{"compound": "wurtzite SiGe", "space_group": "P63mc", "method": "LDA", "energy relative to the I-4m2 structure [meV/atom]": -266.0}